Calculated properties

Q: What does DFT-PBEsol give for β-Ni₂P₂O₇ (remark: not the ground state)?
A: The maximum atom-resolved spin moment is 1.630 Bohr magnetons.

Task: estimate the hybrid DFT (HSE06) result for Al at the Zn position (next to 4 Ta and 8 Zn) in TaZn₃ [P4/mmm, #123] (site fraction 1/24).
Answer: energy of substitution 0.1 eV